DFT results

r2SCAN molecular dynamics gives the recoil ejection of O from the surface of bare bixbyite In2O3(111) (O on top of the slab, bound to the surface by 3 O-In bonds, kicked 25° off the outward normal along a random unobstructed azimuth, 1.78 nm² lateral cell, 0 K) (remark: not checked against measurements) an outward kinetic energy left to the O once it has escaped (estimated after a recoil of 7.03 eV) of 0.15 eV, an outward kinetic energy left to the O once it has escaped (estimated after a recoil of 7.509 eV) of 0.54 eV and an outward kinetic energy left to the O once it has escaped (estimated after a recoil of 9.545 eV) of 2.23 eV.